A surface Zn atom (bonded to 3 O, and to N of the adsorbate; 0.7 Å below the adsorbate-free surface's top heavy atom) beside the adsorbed product of the step O-H* + Zr(NMe2)4 → O-Zr(NMe2)3* + HNMe2 on hydroxylated wurtzite ZnO(0001), with 5.6 bridging OH per nm² (coverage 0.92 per nm²) was studied in r2SCAN on r2SCAN+rVV10 geometries (remark: the slab has an unscreened polarization field; the product may have lower forms), where its atoms-in-molecules (AIM) charge on Zn in the ground state equals 1.33 e and its final-state Bader charge of Zn, including the core-hole charge equals 1.87 e. a single Ru atom on unsupported pristine monolayer hexagonal BN at 4% equibiaxial tensile strain was studied in HSE06+rVV10 on r2SCAN+rVV10 geometries (remark: not checked against measurements), where its permeation barrier across the sheet, referenced to the landing site equals 4.78 eV. a 5-atom Ta cluster on Cu(111) (lowest form found, unreacted with the surface) was studied in RPBE (remark: the same calculation in r2SCAN+rVV10 missed its lab check; rests on an intact structure that is metastable against reacting with the surface), where its reaction energy for dissociation into adsorbed fragments of 3 and 2 atoms equals 3.45 eV. a free-standing (111) slab of nonpolar orthorhombic (Pbcn) HfO2 with 5 cation layers (indexed on a 4.9 × 5.7 × 5.2 Å cell, with 2 × (O replaced by 2 F) on each face per 48 Å² cell) was studied in r2SCAN+rVV10 (remark: not checked against measurements), where its cation layer 1 effective coordination number (layers numbered from the surface, mean of top and bottom) equals 5.4, its cation layer 2 effective coordination number (layers numbered from the surface, mean of top and bottom) equals 5.8 and its cation layer 3 effective coordination number (layers numbered from the surface, mean of top and bottom) equals 5.9. Within HSE06 (partly with r2SCAN force constants) + T-matrix and Boltzmann transport, the point defect Al_Ga in ZnInGaO4 in R3m (ordered model, neutral, 1e20 defects/cm³, averaged over directions) (remark: the same calculation in r2SCAN missed its lab check; the real, disordered material conducts heat much less well; probably a little high, from the phonon mesh) is found to have a κL reduction at 300 K of 2.9 % and a defect contribution to the thermal resistivity at 300 K of 1.2 m K/kW. Within HSE06 ΔSCF on r2SCAN+rVV10 geometries, a surface O atom (bonded to H and Al, and to W of the adsorbate; donating an H bond to O; 0.5 Å above the adsorbate-free surface's top heavy atom) beside intact adsorbed WF6 on hydroxylated (0001) surface of α-Al2O3 with a bridging OH density of 15.3 nm⁻² (coverage 0.73 per nm²) (remark: its lab check passed, but had no case like this; a bond of the surface opens) is found to have an O 1s core-electron binding energy (CEBE) from the adsorbate-free substrate's vacuum level on a scale anchored to one measured line of 536.56 eV and an O 1s binding energy shift relative to the substrate peak of 2.41 eV. Within ωB97M(2)//PBE0-D3(BJ), the gas-phase reaction Zn(C2H5)(hfac) → Zn + CH3CH2OC(CF3)CHC(CF3)O (hfac: hexafluoroacetylacetonate) (remark: not checked against measurements) is found to have a reaction enthalpy at 298 K of 192.0 kJ/mol. Within rev-vdW-DF2, Ni(CO)4 adsorbed on Al/Ni-terminated NiAl(110) precovered with 22.4 Ni per nm² (0.94 nm² cell) (remark: the surface itself rearranges; an adsorbed state may be short-lived; it may split as it lands) is found to have a minimum Ni-Ni bond length between adsorbate and surface of 2.45 Å, a d(C_ads–Ni_surf), shortest of 1.81 Å, a d(O_ads–Ni_surf), shortest of 1.98 Å, a maximum Ni-C bond length within the adsorbate of 2.17 Å and a maximum C-O bond length within the adsorbate of 1.25 Å. The reaction Si-C + HF → Si-F + H-C of one molecule with one Si-C bond in amorphous hydrogenated silicon carbonitride (a-SiCN:H) containing 21 at.% hydrogen (Si46N32C26H28 model) (at one 1.88 Å bond picked as typical, with the attacked Si bonded to 4 C, and the leaving C to 1 H and 3 Si at angles of 92°, 113° and 137° to the bond) was studied in r2SCAN+rVV10 (remark: this method missed its lab check on reaction energies; the glass is a bond-switching model; this glass's gap and easiest reactions may be those of defects), where its reaction energy ΔE referenced to the isolated molecule and the bare glass, negative if favorable equals 0.22 eV. An O atom (bonded to 3 Ga; 2.59 Å from the defect) at interstitial H (charge -1; as H on metal; nearest metals Ga at 1.6 Å, Ga at 2.5 Å, Ga at 2.6 Å, Ga at 2.8 Å and Ga at 3.7 Å) in non-crystalline Ga2O3 was studied in HSE06 on r2SCAN geometries (remark: such values missed their lab check; a learned potential made the glass; usually not the lowest form at this charge; includes a lasting rearrangement of the glass), where its ¹⁷O quadrupole coupling constant (C_Q) equals 5.35 MHz. rock-salt MgO with 2 Be for Mg in 16 formula units (one quasi-random cell, (111) film clamped to the lattice of NbN, space group P1, pseudocubic axes a ≤ b ≤ c) was studied in r2SCAN+rVV10 (remark: not checked against measurements; includes local shifts around the defects), where its mean Mg polar displacement along the a axis equals 0.026 Å, its site-averaged Mg polar displacement δb equals 0.033 Å, its avg. Mg polar shift ∥ c equals 0.034 Å and its polarization P from ionic displacements and formal charges equals 22.6 μC/cm². Within r2SCAN+rVV10 on rev-vdW-DF2 geometries, an ordered monolayer of the carboxylic acid C11H5F17O2 (R-COOH → RCOO* + ½ H2, R = 1H,1H,2H,2H-perfluorodecyl) on bare W(110) (3.54 molecules per nm², 1 per cell) (remark: not checked against measurements) is found to have a bare-substrate work function of 5.02 eV. The reaction O-H* + HfCl4 → O-HfCl3* + HCl at a full inhibitor layer of bis(dimethylamino)dimethylsilane (bound by SiMe2(NMe2)2 + H* → SiC4H12N* + C2H7N; 2.0 per nm²) on β-Si3N4(0001) surface terminated with 6.0 OH nm⁻² and 6.0 NH nm⁻² (1.50 nm² cell) was studied in r2SCAN+rVV10 (remark: not checked against measurements; the slab has a lower form), where its ΔE‡ relative to the separated reactants equals 0.56 eV, its ΔE‡ (from the adsorbed state) equals 1.40 eV, its inhibitor-induced shift in transition-state energy (inhibited minus uninhibited surface, each at its best site) equals 0.47 eV, its reaction energy from the separated reactants to the adsorbed products equals 0.49 eV and its reaction energy between isolated reactants and isolated products equals 0.58 eV. Within optB88-vdW//rev-vdW-DF2, CN(ads) on TiN(100) with N/Ti termination (remark: the same calculation in rev-vdW-DF2 missed its lab check) is found to have a formation energy w.r.t. CH4(g) + NH3(g) + H2(g) of 2.10 eV. PCl3 adsorbed on H-covered Si0.5Ge0.5(100)-(2×1) in which both atoms of every dimer carry one H each (1.22 nm² cell) was studied in rev-vdW-DF2//r2SCAN+rVV10 (remark: not checked against measurements; one random arrangement of the alloy), where its energy of molecular adsorption, with negative values meaning bound equals -0.32 eV. Within DFT-r2SCAN, cleavage through a sheet of Li on Ru sites in the (0001) plane of Ru in P63/mmc (3.95 Li per nm² or 1 per 4 primitive cells of the plane, neutral cell, cut between atomic planes 2.13 Å apart) is found to have a decohesion stress at 2.2 Å opening without atomic relaxation of 7.36 GPa. An inhibitor layer of trimethoxy(phenyl)silane (bound by SiPh(OMe)3 → SiC9H13O3* + ½ H2) on bare Mo(110) (1.54 nm² cell) was studied in RPBE//r2SCAN+rVV10 (remark: r2SCAN+rVV10 missed its lab check on layers' densities and losses), where its areal density at saturation (limit: no sites left, or further molecules bound more than 2.0 eV less strongly than the first) equals 1.3 molecules per nm². Within r2SCAN ΔSCF on r2SCAN+rVV10 geometries, a C atom (bonded to 2 O and C, and to N of the surface) of intact adsorbed acetic acid on bare, unpassivated (10-10) GaN (coverage 1.01 per nm²) (remark: not checked against measurements; at best metastable, as a reacted form is lower) is found to have a ΔEB(C 1s) relative to C coordinated by 2 O and one C in AcOH gas of -2.63 eV, a ΔBE_initial-state(C 1s) vs. C bonded to 2 O and C in AcOH(g) of -0.16 eV and a final-state contribution to the C 1s core-level shift relative to C bonded to 2 O and C in gas-phase AcOH of -2.47 eV. the gas-phase reaction BMe2(OSiH3) → BMe2 + OSiH3 was studied in a collision-limit estimate on r2SCAN-D4//PBE0-D3(BJ) (remark: not checked against measurements), where its log10 of an upper bound on the high-pressure rate constant in s⁻¹ at 200 °C equals -46.1, its log10 of an upper bound on the high-pressure rate constant in s⁻¹ at 300 °C equals -34.7 and its log10 of an upper bound on the high-pressure rate constant in s⁻¹ at 400 °C equals -26.7. Within transition-state theory on rev-vdW-DF2//r2SCAN+rVV10, the reaction PH3(g) → PH2* + H* (dissociative adsorption; PH2 goes to the Si atom and H to the Ge atom) at the two atoms of one dimer (bare Si and bare Ge) on clean Si0.75Ge0.25(001)-(2×1) strained to Si (−1.0%) (2.36 nm² cell) (remark: r2SCAN+rVV10 missed its lab check on barriers; one random arrangement of the alloy) is found to have a log10 k (s⁻¹) for barrier crossing from the adsorbed state, 800 °C of 8.8 and a log10 k (s⁻¹) for barrier crossing from the adsorbed state, 1000 °C of 9.4. Within ωB97X-D3(BJ), gaseous HCO⁻ (singlet, anion of: formyl radical) is found to have a net Hirshfeld charge on the C atom of -0.44 e, a net Hirshfeld charge on the O atom of -0.42 e and a net Hirshfeld charge on the H atom of -0.14 e. The As_Si–V_Si complex in α-quartz SiO2 (charge 0, spin 1/2, about C1 symmetry) was studied in DD-PBE0 on HSE06 geometries, where its net unpaired spin on all arsenic atoms combined equals 0.00 electrons, its net unpaired spin on all oxygen atoms combined equals 1.00 electrons and its net unpaired spin on all silicon atoms combined equals 0.00 electrons. the gas-phase reaction SnF4(NMe3) → SnF4 + NMe3 was studied in PBE0-D3(BJ) (remark: not checked against measurements), where its bond dissociation energy at 298 K (as an enthalpy) equals 133.9 kJ/mol and its reaction entropy at a temperature of 298 K and a pressure of 1 bar equals 170 J/(mol K). Within HSE06 on r2SCAN+rVV10 geometries, (Sc_Hf, V_O) defect pair at the 180° domain wall parallel to (010) in the polar orthorhombic Pca2₁ phase of Hf0.5Zr0.5O2 (with the tetragonal pattern reversed and the polar layers in register, which is locally Pbca, cations ordered in planes that alternate along c, charge +1, defect at (0, 0, 0) and (0.25, -0.25, 0.25) of the non-polar parent's cell, 3-fold O site, one defect per 53 Å² of wall, wall moving with oxygen crossing the cation plane) (remark: not checked against measurements) is found to have an Eb of the pristine domain wall (same wall area) of 0.849 eV. Within ωB97M-V/C-PCM//B3LYP-D4, the aqueous cleavage of the B-N bond of B(NH2)(OH)-NHB(NH2)2 (a cluster model of boron nitride) by HF2⁻ (3 further explicit waters, etchant at 1 mol/L, associative path) (remark: this method missed its lab check) is found to have an overall free-energy barrier ΔG‡ (25 °C, largest climb from the reactants or any earlier minimum) of 67.1 kJ/mol and a log10 of the Eyring rate constant per bond (s⁻¹) at 25 °C and 1 M etchant of 1.0. LuPtSn in P-62m (r2SCAN structure) was studied in LAK, where its a-axis ρ₀λ figure of merit in the constant-mean-free-path approximation equals 49.4 ×10⁻¹⁶ Ω m², its product of bulk resistivity and electron mean free path for current along c, with constant mean free path equals 13.8 ×10⁻¹⁶ Ω m² and its resistivity scaling figure of merit ρλ (constant-λ approximation, from orientation-averaged σ) equals 26.6 ×10⁻¹⁶ Ω m². the reaction cyclo[C(CHCH)CHCHCHCH]* + O* → cyclo[C(CHCH)CCHCHCH]* + OH* on Ir(211) was studied in rev-vdW-DF2 (remark: this method missed its lab check), where its barrier height from the separately adsorbed reactants equals 1.92 eV. Within r2SCAN+rVV10, the ligand transfer F* + HCOOH → HCOO* + HF, which hands HCOO to the added Al atom (originally bonded to 5 F) on α-AlF3(01-12) with one extra AlF3 formula unit (1.92 nm² cell) (remark: this method missed its lab check on barriers; a higher saddle may lie on the way; a lower path may exist; the barrier may be largely the molecule's release from another site; the product has a lower form) is found to have a max_(i<j) (Ej − Ei) along the reaction path, including desorption of 2.72 eV. Within r2SCAN+rVV10, wurtzite AlN with 12.5% In and 12.5% La on the cation sublattice (stress-free, one quasi-random Al36In6La6N48 cell) (remark: this method missed its lab check) is found to have a piezoelectric coupling coefficient kt^2 of 6.6 %. Within ωB97M-V//ωB97X-D3(BJ), the gas-phase dissociation CF3CH=CHF⁻ → CF3⁻ + CHF=CH (parent molecule: (E)-1,3,3,3-tetrafluoropropene) (remark: not checked against measurements; the ion is at best metastable) is found to have a D(0 K) of 2.65 eV. Within ωB97X-D3(BJ), the reactant adduct in the vapor-phase ligand-exchange step MoO2Cl2 + BH3 → MoH(O)2Cl + BH2Cl (singlet) is found to have an entropy change from the isolated reactants at 298 K and 1 bar of -145.5 J/(mol K), a Mo···B separation in the additional bonding contact between the reactants of 2.39 Å, a Mayer bond order (MBO) of the additional Mo–B bond linking the reactants of 0.28, an O···B separation in the additional bonding contact between the reactants of 1.47 Å, a Mayer bond order (MBO) of the additional O–B bond linking the reactants of 0.83 and a Hirshfeld charge of the first reactant fragment of 0.09 e. Within HSE06 on r2SCAN geometries, the intrinsic-type stacking fault on the (111) plane of InP in F-43m (under 2% tensile biaxial strain in the plane, repeated every 47 Å) (remark: not checked against measurements; a shift away from the gap comes only from the repetition) is found to have a computed band-gap shrinkage of -0.021 eV, a valence band edge shift with respect to the perfect crystal of -0.007 eV and a conduction band offset relative to the perfect crystal (positive upward) of 0.014 eV.